Computed values

1. Mn4FeNi3 (Pmmm): SevenNet-l3i5 (machine-learned potential) formation enthalpy 0.0 eV atom⁻¹
2. CrIr2Rh (P4/mmm, No. 123): revTPSS (remark: doubtful: it includes the strain energy of another functional's geometry) formation enthalpy -0.2 eV atom⁻¹
3. Sn2VSe5S (Cm, No. 8): r2SCAN+D3(BJ) formation enthalpy -0.5 eV atom⁻¹
4. Au8Ba2Bi3P (Pm, No. 6): DFT (PBEsol) formation enthalpy -0.3 eV atom⁻¹